formula; space group; method; result
AsF3IRb; P-1, no. 2; r2SCAN shifted to the HSE06 gap; "n(0) 1.79; high-frequency relative permittivity 3.19; refractive index at a wavelength of 589 nm 1.84; Δn (long-wavelength limit) 0.162; birefringence value (Δn) at λ = 589 nm 0.199; V_d 18"
Cl8H2RbSb; P-1, no. 2; r2SCAN+rVV10 shifted to the HSE06 gap; "n(0) 1.71; high-frequency relative permittivity 2.91; refractive index at a wavelength of 589 nm 1.74; Δn (long-wavelength limit) 0.050; birefringence value (Δn) at λ = 589 nm 0.051; V_d 25"
CoCs2O12P4; P2_1/c, no. 14; r2SCAN+U shifted to the HSE06 gap; "n(0) 1.56; high-frequency relative permittivity 2.45; refractive index at a wavelength of 589 nm 1.58; Δn (long-wavelength limit) 0.015; birefringence value (Δn) at λ = 589 nm 0.016; V_d 74"
C2CoN7Sr6; P2_12_12, no. 18; r2SCAN shifted to the HSE06 gap; "n(0) 2.16; high-frequency relative permittivity 4.65; refractive index at a wavelength of 589 nm 2.32; Δn (long-wavelength limit) 0.157; birefringence value (Δn) at λ = 589 nm 0.235; photon energy hν at the 1 per micron onset of direct absorption 2.47 eV"
C30H22N4O8; P-1, no. 2; r2SCAN+rVV10 shifted to the HSE06 gap; "n(0) 1.81; high-frequency relative permittivity 3.27; refractive index at a wavelength of 589 nm 1.86; Δn (long-wavelength limit) 0.404; birefringence value (Δn) at λ = 589 nm 0.457; V_d 21"
C12H8N2O9P2VZn2; P-1, no. 2; r2SCAN+rVV10 shifted to the HSE06 gap; "n(0) 1.77; high-frequency relative permittivity 3.15; refractive index at a wavelength of 589 nm 1.81; Δn (long-wavelength limit) 0.349; birefringence value (Δn) at λ = 589 nm 0.391; V_d 29"
C15H15NO3S; P-1, no. 2; r2SCAN+rVV10 shifted to the HSE06 gap; "n(0) 1.76; high-frequency relative permittivity 3.09; refractive index at a wavelength of 589 nm 1.80; Δn (long-wavelength limit) 0.202; birefringence value (Δn) at λ = 589 nm 0.229; V_d 25"
RbZn4(BO3)3; P2/c; r2SCAN shifted to the HSE06 gap; "n(0) 1.64; high-frequency relative permittivity 2.68; refractive index at a wavelength of 589 nm 1.65; Δn (long-wavelength limit) 0.059; birefringence value (Δn) at λ = 589 nm 0.061; V_d 58"
MgFe4(PO4)4; Pm; r2SCAN+U shifted to the HSE06 gap; "n(0) 1.80; high-frequency relative permittivity 3.25; refractive index at a wavelength of 589 nm 1.86; Δn (long-wavelength limit) 0.027; birefringence value (Δn) at λ = 589 nm 0.038; photon energy hν at the 1 per micron onset of direct absorption 2.73 eV"
C13H10ClFO3S2; P-1, no. 2; r2SCAN+rVV10 shifted to the HSE06 gap; "n(0) 1.88; high-frequency relative permittivity 3.54; refractive index at a wavelength of 589 nm 1.97; Δn (long-wavelength limit) 0.476; birefringence value (Δn) at λ = 589 nm 0.583; V_d 12"
Li8S6Sb; R-3, no. 148; r2SCAN shifted to the HSE06 gap; "n(0) 2.57; high-frequency relative permittivity 6.59; refractive index at a wavelength of 589 nm 2.54; Δn (long-wavelength limit) 0.081; birefringence value (Δn) at λ = 589 nm 0.082; photon energy hν at the 1 per micron onset of direct absorption 0.72 eV"
SrLaAuTe3; Cmcm; r2SCAN+rVV10 shifted to the HSE06 gap; "n(0) 2.97; high-frequency relative permittivity 8.82; refractive index at a wavelength of 589 nm 3.56; Δn (long-wavelength limit) 0.024; birefringence value (Δn) at λ = 589 nm 0.053; photon energy hν at the 1 per micron onset of direct absorption 1.84 eV"
F7Li4Rh; F-43m, no. 216; r2SCAN shifted to the HSE06 gap; "n(0) 1.45; high-frequency relative permittivity 2.10; refractive index at a wavelength of 589 nm 1.46; V_d 59; photon energy hν at the 1 per micron onset of direct absorption 4.79 eV; computed energy difference ΔE (absorption onset minus band gap) 0.49 eV"
C2H3Cl3; Pnma; r2SCAN+rVV10 shifted to the HSE06 gap; "n(0) 1.66; high-frequency relative permittivity 2.75; refractive index at a wavelength of 589 nm 1.68; Δn (long-wavelength limit) 0.099; birefringence value (Δn) at λ = 589 nm 0.106; V_d 53"
CsBiBeCl6; P3; r2SCAN+rVV10 shifted to the HSE06 gap; "n(0) 1.78; high-frequency relative permittivity 3.18; refractive index at a wavelength of 589 nm 1.82; Δn (long-wavelength limit) 0.058; birefringence value (Δn) at λ = 589 nm 0.065; V_d 30"
AlMg2O6V; R3, no. 146; r2SCAN shifted to the HSE06 gap; "n(0) 2.19; high-frequency relative permittivity 4.78; refractive index at a wavelength of 589 nm 2.31; Δn (long-wavelength limit) 0.042; birefringence value (Δn) at λ = 589 nm 0.050; V_d 12"